| formula | space group | case | functional | remark | result |
|---|---|---|---|---|---|
| BaHg2Tl2 | P42/mnm | r2SCAN structure | r²SCAN + spin-orbit coupling | - | average carrier speed at the Fermi level 3.88 ×10⁵ m/s |
| gaseous TaEtCl4⁻ | - | doublet, anion of: tetrachloro(ethyl)tantalum | ωB97X-D3(BJ) | - | Hirshfeld charge of the tantalum atom 0.43 e; ethyl group Hirshfeld charge q(Et) -0.24 e; algebraically smallest Hirshfeld charge of an individual chlorine atom -0.33 e; Hirshfeld charge of the most positive chlorine atom -0.25 e; Hirshfeld ρs(Ta) 0.78; Hirshfeld-integrated spin density on the ethyl moiety 0.04 |
| monoclinic (P21/c) HfO2 with uncompensated vacancies on 1.56% of the O sites | - | clamped to the polar phase's (001) plane at +2% biaxial strain, in its own lowest orientation, Hf32O63 cell | r²SCAN+rVV10 | - | mean net Bader charge of Hf 2.68 e; mean net Bader charge of O -1.36 e |
| neutral complex [Ti(C₂H₄NO₂)(OH)₃(H₂O)] in water | - | distorted octahedral, singlet, ligand bound by 1 amine N and 1 carboxyl O; ligand, in any protonation state: glycinate | B3LYP-D4/C-PCM with no outer waters | - | maximum harmonic vibrational wavenumber 3831 cm⁻¹ |
| zinc-blende GeSi | F-43m | P_Ge, ordered model, charge +1, no free-carrier scattering, 1e20 defects/cm³, 300 K, relaxation-time approximation | r²SCAN + T-matrix and Boltzmann transport | this method missed its lab check on dopants that give free carriers; the real, disordered material conducts heat much less well | phonon frequency at 50% cumulative lattice thermal conductivity 1.8 THz; phonon mean-free-path threshold below which 50% of heat conduction occurs 950 nm |
| Si | Fd-3m | ordered alloy formed by replacing 1 out of every 16 Si atoms with Bi, neutral Si15Bi cell of symmetry F-43m, in shear on (111) along [11-2], other stresses relaxed | r²SCAN | - | true shear stress at a shear strain of 21% 6.05 GPa; true shear stress at a shear strain of 24.5% 6.76 GPa; true shear stress at a shear strain of 28% 7.13 GPa; true shear stress at a shear strain of 31.5% 7.38 GPa; true shear stress at a shear strain of 35% 7.50 GPa; true shear stress at a shear strain of 38.5% 7.58 GPa |
| gas-phase reaction SiFBr₂I⁻ → SiFBrI + Br⁻ | - | - | ωB97M-V//ωB97X-D3(BJ) | not checked against measurements | energy of dissociation at 0 K 1.93 eV |
| the reaction SiCH3* + H* → CH4* + Si* on Ru/Si-terminated CsCl-type RuSi(110) | - | - | r²SCAN+rVV10//rev-vdW-DF2 | not checked against measurements | ΔrE for separately adsorbed species 0.65 eV |
| two H trapped at one O vacancy in amorphous In–Ga–Zn–O with an In:Ga:Zn cation ratio of 1:3:2 | - | mean over sites | HSE06 (relaxed in HSE06) + transition-state theory with r²SCAN prefactors | a learned potential made the glass; not checked against measurements | log₁₀(k/s⁻¹), 2 M–H → H₂ via the lowest barrier, charge state 0, 100 °C -4.4; log₁₀(k/s⁻¹), 2 M–H → H₂ via the lowest barrier, charge state 0, 250 °C 0.8; log₁₀(k/s⁻¹), 2 M–H → H₂ via the lowest barrier, charge state 0, 400 °C 3.7 |
| Nb3Si2 | P4/mbm | - | optB88-vdW//rev-vdW-DF2 | - | enthalpy of formation at 298 K (harmonic approximation) -0.558 eV per atom |
| an isolated pair of neutral Si and Cs atoms | - | lowest electronic state found, spin-unrestricted | scalar-relativistic r²SCAN | - | net number of unpaired electrons at 2 Å 1; net number of unpaired electrons at 2.2 Å 1; net number of unpaired electrons at 2.4 Å 3; net number of unpaired electrons at 2.6 Å 3; net number of unpaired electrons at 2.8 Å 3 |
| wurtzite AlN with Mg on 16.7% of the cation sites and Ti on 16.7% of the cation sites | - | (0001) film at 0% biaxial strain, one quasi-random Al32Mg8Ti8N48 cell | r²SCAN+rVV10 | - | Al effective coordination number 3.9; average first-shell bond length of Al 1.894 angstrom; Mg effective coordination number 3.9; average first-shell bond length of Mg 2.049 angstrom; Ti effective coordination number 3.9; average first-shell bond length of Ti 1.919 angstrom |